Simulation summary

With RPBE//rev-vdW-DF2, we obtain for Ru(CO)4_ads → Ru(CO)3_ads + CO_ads on the Ru(0001) slab (areal density of preadsorbed CO = 3.9 nm⁻²) (surface cell area 1.02 nm²) (remark: a ligand is bound by another atom than usual; an adsorbed state may be short-lived; the barrier may be far too high, as the top wasn't joined to the reactant; no saddle, as the path falls straight to the products; the top lies below the separated reactants or products) an activation energy along the proposed path, from the adsorbed reactant of -0.15 eV.
With BEEF-vdW on rev-vdW-DF2 geometries, we obtain for an ordered monolayer of the alcohol C8H18O (R-OH → RO* + H*, R = octyl, H* on a surface anion) on bare tetragonal SrTiO3(001), SrO-ended (3-molecule cell, 4.95 molecules/nm²) (remark: this kind of calculation missed its lab check; such changes were mostly too negative) a surface-dipole contribution to the work function change on coating (vacuum-level step, no band bending) of 2.00 eV.
With DFT (PBEsol), we obtain for the band of the bend of CH bonded to two C and Ru (mixed with the C-C stretch of CH bonded to two C and Ru; the 3rd highest in wavenumber of 6 such; 2 modes per cell) at the reacting site after the step O-H* + RuCp2 → O-Ru(C5H5)* + CpH on hydroxylated (-111) surface of monoclinic HfO2 with 2.3 terminal OH/nm² and 2.3 bridging OH/nm² (cell area 1.3 nm²) (remark: such values missed their lab check in r2SCAN+rVV10; the product may have lower forms) an intensity-weighted centroid of the harmonic frequencies of 1038 cm^-1.
With CCSD(T) with measured sublimation enthalpies and rev-vdW-DF2's formation energy of the solid, we obtain for the reaction Sc(MeCp)3(g) + SiH2Cl2(g) → ScSi(s) + 3 cyclo[C(CH2)CHCHCHCH](g) + 3/2 H2(g) + 2 HCl(g) a ΔrH(298 K) of 6.83 eV.
Calculations on the reaction RhCp(CO)2* + O* → Rh(cyclo[CCHCHCHCH])(CO)2* + OH* on Rh(100) with harmonic transition-state theory on RPBE//rev-vdW-DF2 (remark: an adsorbate's ring lies on the surface, and has nearly left its metal) yield a 200 °C forward rate constant per site at unit coverages, log10(k/s⁻¹) of 4.3, a 300 °C forward rate constant per site at unit coverages, log10(k/s⁻¹) of 5.8, a 400 °C forward rate constant per site at unit coverages, log10(k/s⁻¹) of 6.9 and a log10 kb (s⁻¹ per site, unit coverages) at 300 °C of -1.3.
With HISS, we obtain for a Si DB backed by three O atoms near the Si0.75Ge0.25(110)/SiO2 interface, Si0.75Ge0.25 strained to Si (4.3 Å into the amorphous SiO2 from interface 2, total charge 0, reaction: Si-H + NH3 → Si-NH2 + H2) (remark: one path at one site in one model; an end point may not be fully relaxed; may include a change elsewhere in the stack; the path dips below its start; the path dips below its end; the reactants have a lower arrangement; not checked against measurements) an energy change of the reaction (products minus reactants) of -0.61 eV.
Calculations on the gas-phase proton-transfer reaction Al(CH3)F2 + HF → AlF3 + CH4 with ωB97M-V//ωB97X-D3(BJ) (remark: this method missed its lab check on activation energies) yield a ΔH‡ (298 K, singlet path, vs. separated reactants) of -23.0 kJ/mol.
Calculations on an O vacancy with added 2 F near the interface of orthorhombic HfO2(100) on amorphous SiO2 (0.3 Å into the orthorhombic HfO2 from interface 1) with HSE06 hybrid DFT (remark: one site in one model) yield a net spin magnetic moment in charge state 0 of 0.00 μ_B.
Calculations on the etch step CCl4(g) → CCl3 (on 2 Mg) + Cl (on 2 Mg), where the CCl3 is held only through its Cl, with no bond from its C to the surface (CCl4 breaking its C-Cl bond) on pristine MgO(100) (1.41 nm² surface cell) with r2SCAN+rVV10 (remark: not checked against measurements; a far lower form of the product probably exists) yield an energy of reaction (infinitely separated reactants to product) of 0.83 eV.
With DD-PBE0 on HSE06 geometries, we obtain for the complex formed by a Zr-on-Al substitution and a Zr-on-Al substitution (Zr_Al–Zr_Al) in alpha-Al2O3 (space group R-3c, rhombohedral) (charge +1, spin 1/2, about D3 symmetry, nucleus: Zr with 6 O at 2.02 to 2.16 Å, part of the defect and with the most spin, mean of 2 alike) (remark: hardly checked against measurements for such a metal; the orbital term is left out, and may be large; the isotropic part lacks core polarization) a ⁹¹Zr anisotropic hyperfine coupling constant b (A∥ = a + 2b) of -8.22 MHz.
With r2SCAN+rVV10, we obtain for the band of the Al-O stretch of OH bonded to Al (mixed with the bend of OH bonded to Al; 3 modes per cell) at the reacting site before the step O-H* + SiMe3(NMe2) → O-SiMe3* + HNMe2 on AlN(10-10), with one OH on each top Al and one H on each top N (0.9 nm² cell) an intensity-weighted centroid of the harmonic frequencies of 786 cm^-1 and a harmonic wavenumber ν̃ of the deuterated analogue (D instead of H) of 793 cm^-1.
With HSE06 hybrid DFT, we obtain for a Si atom (bonded to 3 O at 1.66 to 1.69 Å and 1 Zr at 3.09 Å; 1.4 Å from the defect's centre; 0.2 Å into the amorphous SiO2 from the SiO2/Hf0.5Zr0.5O2 interface nearest the channel's lower face) at an O vacancy (charge 0; 0.9 Å into the amorphous Hf0.5Zr0.5O2 from the SiO2/Hf0.5Zr0.5O2 interface nearest the channel's lower face) in a stack of Hf0.5Zr0.5O2/SiO2 on Si(001) (remark: one small model of the interface) an IAO-derived net atomic charge q(Si) in the ground state of 1.07 e.
With HSE06 hybrid DFT, we obtain for the complex formed by the O vacancy and a La-on-Hf substitution (V_O–La_Hf) in ordered Hf0.5Zr0.5O2 (space group Pc, monoclinic) (polar orthorhombic phase, Hf and Zr in alternate (001) planes, charge +2, spin 1/2, on the O site with 2 Hf and 1 Zr at a mean 2.11 Å, about C1 symmetry, nucleus: Zr with 7 O at 2.03 to 2.28 Å, 2.28 Å from the atom with the most spin) (remark: the defect's images may have set the spin's place; the isotropic part is numerically unsure by about 3 MHz; the isotropic part lacks core polarization) an isotropic component of the ⁹¹Zr hyperfine tensor of 5.14 MHz.
Calculations on a free-standing 2.93 nm thick (100) film of TiSi (space group Pnma) (36 atomic layers, both faces Ti-terminated and cut 0.86 Å above the next Si layer, 300 K, current along [010]) with r2SCAN meta-GGA (remark: not checked against measurements) yield a width-normalised Sharvin conductance GSh/W of 7.71 G₀/nm, a specific ballistic conductance Gb/A of 0.204 ×10¹⁵ S/m², a (G_bal/A)/(G_bal/A)_bulk of 0.811 and a ratio of electrical conductivity to that of the bulk for a common constant relaxation time of 0.544.
With DD-RSH-CAM, we obtain for a Pt-on-Mg substitution (Pt_Mg) in ordered Mg0.125Zn0.875Se (space group F-43m, cubic) (alloy with an ordered atomic arrangement) (remark: spin-orbit coupling matters here, and is left out; less sure for a partly filled d or f shell) a donor level (+1/0) above Ev of 0.94 eV, a donor level (+1/0) below Ec of 2.26 eV, an acceptor level (0/−1) above Ev of 2.06 eV and an acceptor level (0/−1) below Ec of 1.14 eV.
With rev-vdW-DF2, we obtain for Al_Sn point defect in suspended monolayer SnO (remark: not checked against measurements) a neutral formation energy from fcc Al and α-Sn of -1.33 eV.